First-principles data

According to PBEsol, a Hf interstitial ($\mathrm{Hf_{i}}$) in theta-Al$_2$O$_3$ (in the lowest form on its migration path) (remark: depends on the cell's size; a rival form or path lies close; not checked against measurements) has a lowest principal value of the elastic dipole (positive if it expands the crystal) (charge +2, Fermi level at the valence band top) of 23.6 eV, a middle principal value of the elastic dipole (positive if it expands the crystal) (charge +2, Fermi level at the valence band top) of 31.2 eV and a highest principal value of the elastic dipole (positive if it expands the crystal) (charge +2, Fermi level at the valence band top) of 43.9 eV. At the HSE06-D3(BJ) on r²SCAN+rVV10 geometries level, one H2 molecule on free-standing graphene with a trivacancy (in its physisorption well) (remark: the molecule can also react with the sheet) shows a net spin moment of 1 μB. According to r²SCAN, Bi at the Si position ($\mathrm{Bi_{Si}}$) in N$_2$OSi$_2$ in Cmc2$_1$ (net spin 1 μB at charge 0 and 0 μB at charge -1) (remark: such values missed their lab check) has an emission width at 0 K (electron capture at charge 0) of 0.46 eV and an emission width at 0 K (hole capture at charge -1) of 0.48 eV. According to ωB97M-V//ωB97X-D3(BJ), the bimolecular gas-phase exchange Al(C$_2$H$_5$)(CH$_3$)Cl + Zn(C$_2$H$_5$)$_2$ → Al(C$_2$H$_5$)$_2$Cl + Zn(C$_2$H$_5$)(CH$_3$) has a Eckart tunneling factor at the highest transition state (100 °C) of 1, a Eckart tunneling factor at the highest transition state (200 °C) of 1, a Eckart tunneling factor at the highest transition state (300 °C) of 1 and a Eckart tunneling factor at the highest transition state (400 °C) of 1. At the HSE06 on r²SCAN geometries level, an O atom (bonded to 2 In and 2 Zn at 2.00 to 2.32 Å) in amorphous In-Ga-Zn oxide (In:Ga:Zn = 1:3:6) (defect-free, quenched sample 6) (remark: such values missed their lab check; a learned potential made the glass) shows a quadrupole coupling C_Q of ¹⁷O of -3.06 MHz. At the r²SCAN level, an extra Ca atom in amorphous Zn2SiO4 (charge +2, mean over cells' lowest sites) (remark: a learned potential made the glass) shows a Bader charge of Ca of 1.66 e and a net spin moment of 0.0 μB. At the r²SCAN level, an In atom (bonded to 6 O; 3.71 Å from the defect) at an O vacancy holding one H (charge -1; as H on metal; the missing O was bonded to 2 In, 1 Ga and 1 Zn; nearest metals Zn at 2.0 Å, In at 2.2 Å, In at 2.3 Å, Ga at 2.5 Å and Ga at 3.3 Å) in amorphous In-Ga-Zn-O (In:Ga:Zn = 4:1:1) (remark: such values missed their lab check, which had only other elements; a learned potential made the glass; it may ionize in a larger cell; metals trap two of the electrons, and in HSE06 such forms are almost never as stable as charge +1) shows a quadrupole coupling C_Q of ¹¹⁵In of 165 MHz and a field-gradient asymmetry η of 0.85. At the r²SCAN level, an In atom (bonded to 6 O; 3.66 Å from the defect) at an O vacancy with one H 3.3 Å away (charge -1; as H on metal; the missing O was bonded to 3 In; the metals nearest to the vacant site are In at 1.4 Å, In at 1.9 Å, In at 2.3 Å, In at 3.1 Å and In at 3.8 Å) in amorphous In$_2$O$_3$ (a-In$_2$O$_3$) (remark: not checked against measurements; a learned potential made the glass; metals trap two of the electrons, and in HSE06 such forms are almost never as stable as charge +1; without the cell's charged background, about 0.2 eV higher per unit of positive charge; with the core hole its sign may differ) shows an initial-state In 1s binding-energy shift (relative to its element's mean in the defect-free film) of 0.04 eV and an initial-state In 1s binding-energy shift (relative to the same atom without the defect) of 0.00 eV. At the r²SCAN on r²SCAN+rVV10 geometries level, the reaction Si-O + CH3OH → Si-OCH3 + H-O of one molecule with one Si-O bond in methylated silica glass (SiCOH) with three Si atoms per methyl group (simulation cell Si$_{30}$C$_{10}$O$_{55}$H$_{30}$) (at one 1.62 Å bond picked as typical, with the attacked Si bonded to 4 O, and the leaving O to 2 Si at an angle of 136° to the bond) (remark: the same calculation in r2SCAN+rVV10 missed its lab check on reaction energies; the glass is a bond-switching model) shows a reaction energy (from the free gas and the empty glass, negative if favourable) of 1.07 eV. According to RPBE on r²SCAN geometries, the recoil ejection of F from the surface of Si(110), with one H on each top Si atom, then modified (added HF: 1.6 per nm²) (kick along the outward normal to the F atom, which has 1 F-Si bond to the surface and is outermost, 1.25 nm² cell at 0 K) (remark: the same calculation in r2SCAN missed its lab check on differences between elements' cohesive energies) has a frozen-atom removal energy (to take neutral F far away with every atom frozen) of 6.30 eV. According to r²SCAN+rVV10, the reaction Ga-O + CH3OH → Ga-OCH3 + H-O of one molecule with one Ga-O bond in non-crystalline InGaZnO$_4$ (at one 1.84 Å bond picked for a low product, with the attacked Ga bonded to 4 O, and the leaving O to 2 Ga and 1 Zn at angles of 111° and 123° to the bond) (remark: this method missed its lab check on reaction energies; a learned potential made the glass; other bonds change too; the search is unsure in glasses with a metal) has a free energy of reaction (each gas at 1 bar, 25 °C) of 0.59 eV, a free energy of reaction (each gas at 1 bar, 400 °C) of 1.35 eV and a free energy of reaction (each gas at 1 bar, 900 °C) of 2.32 eV. According to G0W0@ωB97X-D3(BJ)//ωB97X-D3(BJ), gaseous CF3CHO (name: trifluoroacetaldehyde) (remark: not checked against measurements) has a binding energy of occupied level 9 (counted from the highest, with levels of like energy grouped) of 21.0 eV, a binding energy of occupied level 10 (counted from the highest, with levels of like energy grouped) of 22.6 eV, a binding energy of occupied level 11 (counted from the highest, with levels of like energy grouped) of 25.3 eV, a binding energy of occupied level 12 (counted from the highest, with levels of like energy grouped) of 34.1 eV and a binding energy of occupied level 13 (counted from the highest, with levels of like energy grouped) of 39.0 eV.